Calculations on Pd2Ag5Au4 (P2/m) with r²SCAN yield a real part of the relative permittivity at 633 nm of -9.8 and an ε″(633 nm) of 15.
With r²SCAN+rVV10, we obtain for La4YSb5 (I4/m) a real part of the relative permittivity at 633 nm of 9.3 and an ε″(633 nm) of 9.5.